Simulation summary

monoclinic As1 S1 Se2 Tl3 (space group Cm, monoclinic) (at 8 GPa) was studied in PBEsol, where its mean atomic volume equals 22.6 Å^3/atom. monoclinic Co2 Rh1 Ru1 (space group P2/m, monoclinic) was studied in PBEsol (remark: doubtful), where its avg. Fermi velocity v_F equals 2.228 10⁵ m/s. Within rev-vdW-DF2, h-boron nitride (space group P6_3/mmc, hexagonal) ((0001)-plane biaxial strain: -1.5%, cell clamped out of plane) is found to have an energy relative to the unstrained structure of 14.36 meV/atom and a mean in-plane normal stress in the tension-positive convention of -17.47 GPa. Within WC, a sheet of ZrSSe (+1.6% biaxial strain in its plane) is found to have an effective mass of electrons of 0.46 m_e. orthorhombic Ge2 O6 Sn1 (space group C222, orthorhombic) was studied in HSE06@PBE, where its calculated direct gap E_g,dir equals 4.137 eV. Within revPBE, tetragonal ordered Sc0.5Ga0.5NO4 (space group P-4, tetragonal) (remark: without LO-TO splitting) is found to have a top zone-centre optical mode of 968 cm^-1. CrSSe (space group P2/m) was studied in TPSS (remark: doubtful), where its mean density of states in a window of roughly ±0.2 eV centred on E_F equals 0.589 states/eV per atom. Within PBE, face-centered cubic cobalt (-0.75% strain applied along the [111] axis) is found to have a unit-cell parameter a of 3.513 Å, a theoretical density of 9.027 g/cc, an average distance from each atom to its closest neighbor of 2.477 Å, a shortest Co–neighbor distance in the first coordination shell of 2.477 Å, a first-shell Co bond distance (max.) of 2.492 Å and a mean transverse normal strain of 0.170 %. In the lab, unstrained Co (β, fcc (A1), Fm-3m) shows a density of 8.7 g/cm³ (291 K). In the lab, unstrained Co (β, fcc, Fm-3m) shows a = 3.552 Å (298 K).